DFT results

compound  system  functional  remark  result
α-cristobalite SiO2(101) surface with 4.9 single silanol groups per nm²  Cl atom (bonded to Al; accepting an H bond from O) of intact adsorbed AlCl, coverage 0.61 per nm²  r²SCAN+rVV10  at best metastable, as a reacted form is lower  Cl–Al bond length 2.22 Å; r(H···A) as hydrogen-bond acceptor from O–H 2.37 Å; z coordinate relative to the highest non-hydrogen atom of the slab without adsorbate 2.2 Å
clean RuAl(110) surface  Cl atom (bonded to Al and 2 Ru of the surface) of reacted HCl (split into Cl (on Al and Ru) and H (on Ru)), coverage 1.00 per nm²  r²SCAN+rVV10  other products may be lower  length of the Cl-Al bond to the substrate 2.42 Å; shortest Cl–Ru bond length to the surface 2.48 Å; distance from Cl to the farthest surface Ru atom bonded to it 2.50 Å; z coordinate relative to the highest non-hydrogen atom of the slab without adsorbate 1.9 Å
α-Al2O3 (0001) (hydroxylated, bridging OH: 15.3 nm⁻²)  Cl atom (in AlClHO; bonded to Al; accepting an H bond from O) of the adsorbed product of the step O-AlCl2* + H2O → O-AlCl(OH)* + HCl (earlier: AlCl3 monomer binds at O-H and loses Cl as HCl), coverage 0.73 per nm²  r²SCAN+rVV10  the product may have lower forms  Cl–Al bond length 2.33 Å; r(H···A) as hydrogen-bond acceptor from O–H 2.17 Å; z coordinate relative to the highest non-hydrogen atom of the slab without adsorbate 2.6 Å
clean surface of InGaZnO4 in the amorphous phase  Cl atom (bonded to Al, and to In of the surface) of intact adsorbed AlCl3, coverage 0.86 per nm²  r²SCAN+rVV10  one small patch, and a learned potential made the glass  Cl–Al bond length 2.34 Å; length of the Cl-In bond to the substrate 2.59 Å; z coordinate relative to the highest non-hydrogen atom of the slab without adsorbate 0.7 Å